Computed values

GaBSb$_2$ in P3m1, zinc substituting for boron (site 1 of 2), 1 out of 18
functional: PBE
near-Fermi-level density of states (DOS, window half-width ≈ 0.4 eV): 0.080 states/eV per atom

Be2Cu in Fd-3m, Ni substituting for Cu, 1 in 8
functional: r2SCAN
near-Fermi-level density of states (DOS, window half-width ≈ 0.4 eV): 0.173 states/eV per atom

NbSi₅C₆ in P3m1, no. 156, B_C defect (site 3 of 6), dopant: B, 16.7%
functional: LDA
near-Fermi-level density of states (DOS, window half-width ≈ 0.4 eV): 0.092 states/eV per atom

CoAl in P6̄m2, no. 187, Fe_Co defect, 1 in every 18 substituted
functional: PBEsol
near-Fermi-level density of states (DOS, window half-width ≈ 0.4 eV): 0.765 states/eV per atom
spin polarization near the Fermi level: -16.19 %
largest local magnetic moment (spin contribution): 1.122 Bohr magnetons

P (phosphorus) in Cmce, no. 64
functional: rSCAN
near-Fermi-level density of states (DOS, window half-width ≈ 0.4 eV): 0.054 states/eV per atom

C14 Laves phase Co₂Ta, Fe_Co defect (site 2 of 2), dopant: Fe, 4.17%
functional: PBEsol
near-Fermi-level density of states (DOS, window half-width ≈ 0.4 eV): 1.371 states/eV per atom
spin polarization near the Fermi level: -3.33 %
largest local magnetic moment (spin contribution): 1.214 Bohr magnetons

GeC (germanium carbide) in Imm2, no. 44
functional: PBEsol
near-Fermi-level density of states (DOS, window half-width ≈ 0.4 eV): 0.294 states/eV per atom

Pt₂Rh in P3̄m1, no. 164, biaxially strained by +1.5% in the (0001) plane ({111} in cubic notation)
functional: PBE
remark: doubtful: the average over energy may be far from the value at the Fermi level itself, and can even change the other way
near-Fermi-level density of states (DOS, window half-width ≈ 0.4 eV): 1.659 states/eV per atom

Ta4Nb4SiCN4 in C222
functional: PBE
near-Fermi-level density of states (DOS, window half-width ≈ 0.4 eV): 0.425 states/eV per atom

Pt4GeSi3 in Pm, neutral H interstitial, 32-atom cell
functional: r²SCAN+D3(BJ)
near-Fermi-level density of states (DOS, window half-width ≈ 0.4 eV): 0.247 states/eV per atom

ordered Ti₀.₅Zr₀.₅N in P4/mmm, no. 123
functional: PBE
near-Fermi-level density of states (DOS, window half-width ≈ 0.4 eV): 0.400 states/eV per atom

D019 SnMg₃
functional: r2SCAN
near-Fermi-level density of states (DOS, window half-width ≈ 0.4 eV): 0.392 states/eV per atom